MnNiSeTe (space group P3m1) was studied in DFT-PBE, where its magnetic moment equals 0.80 μB/atom.
Cd₂SSe (space group P-4m2) was studied in PET-MAD-S 1.6 (machine-learned potential), where its heat of formation equals -0.79 eV per atom.
Within BLYP, MgCdTe₂ (space group P-4m2) is found to have a hole effective mass (harmonic mean over directions) of 0.295 m_e.
A freestanding sheet of VS₂ (bilayer, parallel stacking, S over V) was studied in PBE+D3(BJ), where its magnetic moment equals 0.29 μB/atom.
Al2SbAs (space group P-4m2) (4 + 4 superlattice) was studied in DFT-PBE, where its hole effective mass (harmonic mean over directions) equals 0.218 m_e.
K₂TlInO₂Se₂ (space group Pmm2) (m/n superlattice, m = 1, n = 1) was studied in PBE+D3, where its DOS within ~0.4 eV of EF equals 0.219 states/eV per atom.
tetragonal rutile VO₂ was studied in DFT (r2SCAN), where its magnetic moment equals 0.33 μB/atom.
Within DFT (r2SCAN), Cs₂WBr₃Cl₃ (space group R3m) (m/n superlattice, m = 1, n = 1) is found to have a volume of 32.8 A^3/atom.
Within GFN1-xTB (tight binding), Ni₄Si₃Ge (space group Pm) (remark: doubtful: it relaxed to a cell whose proportions differ from the given one's by over 8%) is found to have a volume of 13.8 A^3/atom.
YNiC₂ (space group Amm2) was studied in PET-OMat-S (machine-learned potential), where its heat of formation equals -0.39 eV per atom.
Within DFT-PBEsol, MgZnCd2Te4 (space group P-4m2) (1 + 1 superlattice) is found to have an average electron effective mass of 0.09 m_e.
Within DFT-PBEsol, PdAuSn₈ (space group C222) is found to have a heat of formation of -0.21 eV per atom.
Within DFT (r2SCAN), a sheet of CdI2 (two layers, turned 180°, I over a deeper I) is found to have an E_vac − E_CBM of 3.83 eV.
A freestanding sheet of BiSbTe₃ (two monolayers in the same orientation, tellurium above tellurium) was studied in PBEsol+D3(BJ), where its E_vac − E_CBM equals 4.24 eV.
TaNbCN (space group Pmm2) (m/n superlattice, m = 1, n = 1) was studied in DFT-PBE, where its computed E_gap equals 0.00 eV.
Within PBE+D3(BJ), a freestanding sheet of SnSe₂ (untwisted bilayer, Se over a subsurface Se site of the other layer) is found to have a cell parameter a of 3.834 Å, a mean distance to the closest neighbouring atom of 2.730 Å, a vertical height h between the lowest and highest atoms of 9.205 Å and a center-to-center interlayer distance of 6.009 Å.